| compound | space group | system | theory | result |
|---|---|---|---|---|
| intermetallic Au3GaSn (010) surface | P21/m, monoclinic | 8.4 Å film | HSE06 | D(E) averaged from about 0.2 eV below to about 0.2 eV above EF 0.302 states/eV per atom |
| intermetallic SrLa4Ag5 | - | film, in (110) orientation,, about 8 Å thick | HSE06 | D(E) averaged from about 0.2 eV below to about 0.2 eV above EF 0.775 states/eV per atom |
| nickel rhenium oxide (NiRe2O8) | P-3m1, trigonal | neutral O vacancy (1-fold site), 33-atom cell | r²SCAN+rVV10 | total spin moment per cell 6 Bohr magnetons; largest single-site spin moment (m_max) 1.698 Bohr magnetons |
| strontium zinc oxide (Sr2Zn3O5) | - | film, in (010) orientation,, about 8 Å thick (on the ordered crystal's own axes) | sX-LDA | calculated Eg^dir 3.086 eV |
| Br3Ca3Sb | Pm-3m, cubic | Sn substituting for Sb, 1 in 4 | r2SCAN | substitutional energy 2.5 eV |
| I6Li2Se | R-3, rhombohedral | 2D form, 1 layer | HISS+SOC | conduction band minimum below the vacuum level 4.5 eV |
| intermetallic Au2Ag7InSn2 | P3m1, trigonal | neutral Au vacancy (next to 6 Ag and 6 Au), 48-atom cell | r2SCAN | D(E) averaged from about 0.4 eV below to about 0.4 eV above EF 0.296 states/eV per atom |
| titanium tantalum tin telluride (TiTaSnTe6) | P1, triclinic | - | r²SCAN+rVV10 | D(E) averaged from about 0.4 eV below to about 0.4 eV above EF 0.434 states/eV per atom |